Simulation summary

Formula  System  Method  Remark  Result
β-Si$_3$N$_4$(0001) surface terminated with 6.0 NH$_2$ and 6.0 NH per nm²  band of the Si-N stretch of NH2 bonded to Si (mixed with the motion of the slab's own bonds; 5 modes per cell) at the reacting site before the step Mo(CO)6 → Mo(CO)5* + CO, 1.5 nm² cell  PBEsol  not checked against measurements  I$_{IR}$ per cell (E ⊥ surface) 81 km/mol
amorphous InGaZnO$_4$ with 6.9 OH/nm²  band of the bend of OH bonded to Ga and In (the highest in wavenumber of 3 such; one mode per cell) at the reacting site after the step O-H* + AlMe3 → O-AlMe2* + CH4, 1.2 nm² cell  PBEsol  not checked against measurements; one small patch, and a learned potential made the glass; the product may have lower forms; rough, from few k-points  infrared band strength per cell, summed over the two in-plane axes 54 km/mol
α-cristobalite SiO2(101) with 4.9 single silanols per nm²  band of the O-H stretch of weakly hydrogen-bonded OH bonded to Si (the lower in wavenumber of 2 such; 2 modes per cell) at the reacting site before the step Ru(chd)(CO)3 → Ru(chd)(CO)2* + CO (chd = 1,3-cyclohexadiene), 1.6 nm² cell  PBEsol  not checked against measurements  I$_{IR}$ per cell (E ⊥ surface) 27 km/mol
otherwise H-passivated Si(001)-(2×1) surface  band of the rock of BH2 bonded to two Si (one mode per cell) at the reacting site after the step BH3(g) → BH2* + H* (at neighbouring atoms of two dimers in one row (bare Si and bare Si)), 2.4 nm² cell  PBEsol  not checked against measurements; the product may have lower forms  I$_{IR}$ per cell (E ⊥ surface) 0.0 km/mol
bare Rh(111)  band of the C-H stretch of CH3 bonded to C (the lower in wavenumber of 2 such; one mode per cell) at the reacting site before the step Et* + H* → C2H6 (earlier: C2H6 dissociates at a bond to H), 1.0 nm² cell  PBEsol  not checked against measurements  I$_{IR}$ per cell (E ⊥ surface) 16 km/mol
clean 2×1-reconstructed Ge(001) surface  band of the rock of BH2 bonded to two Ge (mixed with the bend of GeH bonded to B and two Ge; one mode per cell) at the reacting site after the step BH3(g) → BH2* + H* (at the two atoms of one dimer (bare Ge and bare Ge)), 2.6 nm² cell  rev-vdW-DF2  not checked against measurements; other bonds also changed, which the equation doesn't show; the product may have lower forms  I$_{IR}$ per cell (E ⊥ surface) 0.0 km/mol
hydroxylated m-HfO$_2$(001) surface at a bridging OH coverage of 7.6 nm⁻²  band of the bend of OH bonded to two Hf (the 2nd highest in wavenumber of 4 such; one mode per cell) at the reacting site after the step O-H* + MoO2Cl2 → O-MoO2Cl* + HCl, 1.1 nm² cell  PBEsol  not checked against measurements; the product may have lower forms; rough, from few k-points  infrared band strength per cell, summed over the two in-plane axes 140 km/mol
pristine Mo(110)  band of the symmetric Mo-F stretch of F bonded to three Mo (2 modes per cell) at the reacting site before the step WF4* → WF3* + F* (earlier: WF6 dissociates at its bond to F, then the fragment gives F to the face), 1.1 nm² cell  PBEsol  not checked against measurements  I$_{IR}$ per cell (E ⊥ surface) 4.5 km/mol